According to r2SCAN+rVV10, the etch step *GaBr + HBr(g) → *GaBr-Br + H (on 1 Sb), where Br is shared with Ga (HBr splitting its H-Br bond; once the site has reacted with 1 HBr) on clean GaSb(110) surface (cell area 1.58 nm²) (remark: the molecule first splits at other atoms; the saddle covers only a later part of the step; so low a frequency is only rough) has a lower bound on the transition state's imaginary frequency of 65 cm-1.
At the r2SCAN+rVV10 level, the reaction O-WF5* + glycol → O-WF4(OCH2CH2OH)* + HF (co-reactant's ligand exchange; following O-H* + WF6 → O-WF5* + HF; the grafted W is bonded to one O of the surface) on α-cristobalite SiO2(101) with 4.9 single silanols per nm² (1.63 nm² cell) shows a lower bound on the transition state's imaginary frequency of 326 cm-1.
At the r2SCAN+rVV10 level, the reaction O-H* + AlBr3 → O-AlBr2* + HBr (first ligand exchange) on hydroxylated monoclinic HfO₂ (1̄11) with terminal and bridging OH densities of 2.3 and 2.3 nm⁻² respectively (cell area 1.31 nm²) (remark: other bonds change too; the saddle covers only part of the step; the saddle may be that of another motion; so low a frequency is only rough) shows a lower bound on the transition state's imaginary frequency of 36 cm-1.
According to r2SCAN+rVV10, the reaction GeH3SiH3(g) + H* → SiH3* + GeH4(g) (exchange with a surface group; the molecule's Si atom gives one of its own H atoms to the leaving group, and takes the surface's) at a surface Si atom on H-saturated Si(001)-(2×1) surface (cell area 2.36 nm²) (remark: so low a frequency is only rough) has a lower bound on the transition state's imaginary frequency of 95 cm-1.